First-principles data

Crystal  Case  Theory  Remark  C 1s core-electron binding energy shift ΔCEBE referenced to defect-free bulk (initial-state model, mean of 2 atoms at a distance of 2.5 Å from the defect centre) [eV]  C 1s core-electron binding energy shift ΔCEBE referenced to defect-free bulk (initial-state model, mean of 2 atoms at a distance of 2.6 Å from the defect centre) [eV]  C 1s initial-state CLS (binding-energy scale, perfect-crystal reference) of one atom at a distance of 3.5 Å from the defect centre [eV]  C 1s core-electron binding energy shift ΔCEBE referenced to defect-free bulk (initial-state model, mean of 2 atoms at a distance of 3.7 Å from the defect centre) [eV]  C 1s initial-state CLS (binding-energy scale, perfect-crystal reference) of one atom at a distance of 3.8 Å from the defect centre [eV]
4H-SiC  vanadium-for-Si substitution next to a Si antisite on the C site, 4H polytype, charge +3, on the C site with 4 Si at 1.88 to 1.90 Å  r2SCAN meta-GGA  such values missed their lab check  2.21  1.98  1.63  1.31  1.29